bare zinc-blende ZnS(110), surface Zn atom (bonded to 3 S, and to S of the adsorbate; 0.2 Å below the adsorbate-free surface's top heavy atom) beside intact adsorbed EtSH, surface coverage 0.82 nm⁻² by r2SCAN+rVV10 → shortest Zn-S bond distance 2.30 Å, distance from Zn to its farthest bonded S neighbor 2.34 Å, length of the Zn-S bond to the adsorbed species 2.45 Å